Calculated properties

r²SCAN gives Ir on Al's site in zinc-blende AlAs [F-43m] a distance from the Ir atom to its nearest neighbour, As (charge +2) of 2.40 Å, a displacement of the Ir atom from the lattice site (charge +2) of 0.06 Å, a distance from the Ir atom to its nearest neighbour, As (charge +1) of 2.40 Å and a displacement of the Ir atom from the lattice site (charge +1) of 0.05 Å.
HSE predicts that Ir substituting for Ga (IrGa) in AsGa has a distance from the Ir atom to its nearest neighbour, As (charge +2) of 2.37 Å, a displacement of the Ir atom from the lattice site (charge +2) of 0.08 Å, a distance from the Ir atom to its nearest neighbour, As (charge +1) of 2.38 Å, a displacement of the Ir atom from the lattice site (charge +1) of 0.04 Å, a distance from the Ir atom to its nearest neighbour, As (charge 0) of 2.36 Å and a displacement of the Ir atom from the lattice site (charge 0) of 0.21 Å.
HSE predicts that Ir substituting for Al (IrAl) in CuAu-ordered AlAs₂Ga [P4̄m2, no. 115] (alloy with an ordered atomic arrangement) has a distance from the Ir atom to its nearest neighbour, As (charge +2) of 2.36 Å, a displacement of the Ir atom from the lattice site (charge +2) of 0.05 Å, a distance from the Ir atom to its nearest neighbour, As (charge +1) of 2.38 Å, a displacement of the Ir atom from the lattice site (charge +1) of 0.06 Å, a distance from the Ir atom to its nearest neighbour, As (charge 0) of 2.38 Å and a displacement of the Ir atom from the lattice site (charge 0) of 0.23 Å.